## Al₃Ni₂Tm (P6/mmm, #191), (0001) slab, top layer Tm₂Al₆, then TmNi₆Al₃ and, on the other side, top layer TmNi₆Al₃, then Tm₂Al₆
DFT (r2SCAN) results
surface energy averaged over both terminations: 1.83 J m⁻²
directionally averaged mean tensile surface stress f: 2.1 N/m

## 2-manganese tetraphosphide (P-1), hydrogen in an interstitial position (H<sub>i</sub>)
r²SCAN with HSE06 band edges results
donor level (0/+) above E<sub>v</sub>: 0.90 eV
donor level (0/+) below E<sub>c</sub>: 0.64 eV
acceptor level (-/0) above E<sub>v</sub>: 1.41 eV
acceptor level (-/0) below E<sub>c</sub>: 0.13 eV

## tetragonal AgZn<sub>2</sub>AlS<sub>4</sub> (I-42m)
DFT (r2SCAN) results
minimum aluminum–sulfur bond distance d<sub>min</sub>: 2.26 Å
minimum zinc–sulfur bond distance d<sub>min</sub>: 2.35 Å
minimum silver–sulfur bond distance d<sub>min</sub>: 2.52 Å

## monoclinic Ba<sub>2</sub>FeO<sub>4</sub> (P2<sub>1</sub>/c), (0 1 1) face, top layer O, then BaO<sub>2</sub>
r²SCAN+U results
energy of occupied surface states above the valence band maximum: 0.40 eV
average surface stress (f<sub>xx</sub> + f<sub>yy</sub>)/2 (positive in tension): 0.0 N/m

## Ca2Pb (Pnma), interstitial H
r²SCAN with HSE06 band edges results
acceptor level (-/0) above E<sub>v</sub>: 0.01 eV
acceptor level (-/0) below E<sub>c</sub>: 0.36 eV

## Co<sub>21</sub>Ge<sub>0.5</sub>W<sub>1.5</sub>B<sub>6</sub> (Fm-3m), random substitutional alloy
DFT (r2SCAN) results
formation enthalpy: -0.13 eV/atom

## orthorhombic C<sub>7</sub>H<sub>8</sub>BNO<sub>2</sub> (P2<sub>1</sub>2<sub>1</sub>2<sub>1</sub>), (0 1 1) face, top layer H (out of CH<sub>2</sub>), then 2 H (out of CH<sub>3</sub>O), CH, CH, CHO (out of CH<sub>3</sub>O), 2 H, HO, C, C, CH (out of CH<sub>2</sub>) and CHB
r²SCAN+rVV10 results
perpendicular relaxation of the outermost hydrogen atoms away from the slab's central plane: 0.01 Å

## Ga0.875V0.125N (P63mc), random alloy
DFT (r2SCAN) results
average volume per atom: 11.5 Å3/atom

## triclinic SrSb<sub>2</sub>F<sub>12</sub> (P-1)
r²SCAN+rVV10 results
exfoliation energy normalised by in-plane area: 17.6 meV/Å^2
energy of exfoliation: 27 meV/atom
depth of the monolayer valence band maximum below the vacuum level: 11.23 eV

## Gd2Ti2O7 (C2/m), (110) surface, ending in O over O and Gd, from the bulk band edges
hybrid DFT (HSE06) results
IP: 7.80 eV

## orthorhombic bismuth fluoride, (0 0 1) face, top layer F (out of 3 F), then 2 F (out of 3 F) and Bi, from the bulk band edges
hybrid DFT (HSE06) results
EA: 2.70 eV

## monoclinic Sr<sub>2</sub>CaTeO<sub>6</sub> (P2<sub>1</sub>/c), (1 0 -1) face, top layer O, then O, from the bulk band edges
hybrid DFT (HSE06) results
EA: 1.69 eV